When monoclinic BiCl3FRb (Cm, #8) is calculated with AM05, the cell volume per atom is 31 Å3/atom.